Task: estimate the HSE06 result for O$_{N}$ in SrCa$_2$ZnN (Pmmm) (1/6 substitution).
Answer: density of states N(E) averaged over approximately E$_F$ ± 0.4 eV 0.515 states/eV per atom

Q: What does optB88-vdW give for neutral Ba$_{Sr}$ (12-fold site) in BaSr$_2$Zn (P4mm) (periodic cell with 32 atoms)?
A: The density of states N(E) averaged over approximately E$_F$ ± 0.4 eV is 1.041 states/eV per atom.

Q: What does LDA give for ordered Pt$_2$Ge$_{0.5}$Si$_{0.5}$ (P4/mmm)?
A: The density of states N(E) averaged over approximately E$_F$ ± 0.4 eV is 0.273 states/eV per atom.

Task: estimate the GGA-PBEsol result for Ru$_{Zr}$ (6-fold site) in hexagonal zirconium monoxide (P$\bar{6}$2m) (1/18 substitution).
Answer: density of states N(E) averaged over approximately E$_F$ ± 0.4 eV 0.212 states/eV per atom